Calculated properties

[r2SCANh] AgCu7Ge8O8N8 (Cm, #8): volume = 13.3 Å³/atom
[r2SCAN] BaCuScTe3 (Cmcm, #63), spin-unpolarized: volume = 29.6 Å³/atom